Calculated properties

When an O atom (bonded to 1 Ga and 3 Zn; 2.80 Å from the defect) at interstitial H (charge -1; as H on metal; nearest metals Ga at 1.6 Å, Zn at 2.1 Å, In at 2.7 Å, Zn at 3.2 Å and Ga at 3.3 Å) in amorphous oxide with a metal composition of In:Ga:Zn = 1:3:6 is calculated with r2SCAN (remark: such values missed their lab check; a learned potential made the glass; usually not the lowest form at this charge; includes a lasting rearrangement of the glass), the ¹⁷O quadrupole coupling C_Q (eQV_zz/h) is 2.51 MHz and the EFG asymmetry parameter η is 0.76. We ran HSE06 ΔSCF on a C atom (bonded to 3 Si at 1.88 Å; 0.0 Å from the defect's centre; 0.4 Å into the amorphous SiO2 from the interface at the Si face (0001) of 4H-SiC) at a C dangling bond (backed by three Si, a C adatom on the hollow site) (charge -1; 0.4 Å into the amorphous SiO2 from the interface at the Si face (0001) of 4H-SiC) in a stack of SiO2/4H-SiC stack with (0001) and (000-1) interfaces (model 4) (remark: atoms' shifts narrowly missed their lab check; one small model of the interface) and found that its XPS binding-energy shift of C 1s from the same atom's defect-free value is -1.98 eV. When a Ga atom (with a share of the trapped electrons; neighbours O at 1.87 and 1.94 Å; nearest metal Ga at 2.49 Å; 3.2 Å from the defect) at interstitial H (charge -1; as a hydroxyl; nearest metals Ga at 2.4 Å, Ga at 2.4 Å, Ga at 2.8 Å, Ga at 3.2 Å and Ga at 3.4 Å) in amorphous Ga2O3 is calculated with r2SCAN ΔSCF (remark: not checked against measurements; a learned potential made the glass; metals trap two of the electrons, and in HSE06 such forms are almost never as stable as charge +1; includes a lasting rearrangement of the glass; without the cell's charged background, about 0.2 eV higher per unit of positive charge), the ΔE_B(Ga 2p) with respect to the pristine-film Ga average is 0.09 eV. When S substituting for Co at the Σ9 (221)[1-10] symmetric tilt grain boundary in fluorite CoSi2 (0.79 solute atoms per nm²) is calculated with RPBE (remark: not checked against measurements; the solute's site lies off the boundary plane), the segregation energy at the most favourable site relative to the corresponding bulk CoSi2 site, negative if bound is -0.03 eV. When wurtzite AlN with Sc on 29.2% of the cation sites (stress-free, one quasi-random Al34Sc14N48 cell) is calculated with r2SCAN+rVV10, the mean Z* of Al normal to the c axis is 2.62 e, the mean Born effective charge of aluminum parallel to the c axis is 2.74 e, the mean Z* of Sc normal to the c axis is 2.99 e, the mean Born effective charge of scandium parallel to the c axis is 3.24 e, the mean Z* of N normal to the c axis is -2.73 e and the mean Born effective charge of nitrogen parallel to the c axis is -2.88 e. When the reaction OH* → H* + O* on Mo/N-terminated β-Mo2N(001) is calculated with harmonic transition-state theory on optB88-vdW//rev-vdW-DF2 (remark: the same calculation in rev-vdW-DF2 missed its lab check on barriers), the log10(k_f/s⁻¹) at 200 °C is 6.2, the log10(k_f/s⁻¹) at 300 °C is 7.5, the log10(k_f/s⁻¹) at 400 °C is 8.3 and the log10(k_rev/s⁻¹) at 300 °C, per site at unit coverages is 3.1. We ran scalar-relativistic LDA on the Os–Au pair (neutral atoms, isolated) (lowest electronic state found, relative to the separate atoms) (remark: not checked against measurements; lacks spin-orbit coupling, which matters here) and found that its interaction potential at an internuclear distance of 1.2 Å is 122.4 eV, its interaction potential at an internuclear distance of 1.3 Å is 76.14 eV, its interaction potential at an internuclear distance of 1.4 Å is 47.20 eV, its interaction potential at an internuclear distance of 1.5 Å is 28.87 eV, its interaction potential at an internuclear distance of 1.6 Å is 17.10 eV and its interaction potential at an internuclear distance of 1.8 Å is 4.576 eV. When a free-standing rock-salt (Fm-3m) ZnO(110) slab with 5 cation layers (bare) is calculated with HSE06 on r2SCAN+rVV10 geometries (remark: not checked against measurements; unsure, as the film's gap is nearly or fully closed in r2SCAN+rVV10), the γ_surf (mean of both faces) is 1.66 J m-2 and the E_rel (ref. bulk WZ, P63mc) is 797.2 meV per cation.